Crystal; Symmetry; Case; Functional; Result
dry ice (CO2); -; -1.5% [110] uniaxial strain; PET-OMat-S+D3(BJ) (machine-learned potential); "energy relative to the unstrained structure 0.088 meV atom⁻¹; uniaxial stress (tension positive) -0.126 GPa"
TiSn3Se8; -; sheet; DFT-LDA; average DOS within approximately ±0.2 eV of the Fermi level 0.178 states/eV per atom
Cu3Co4Ni5; Pmm2, No. 25; -; PET-OMat-S (machine-learned potential); formation energy per atom 0.09 eV per atom
Rh8Co; I4/mmm; at 8 GPa; PBEsol+DMFT; calculated band gap 0.00 eV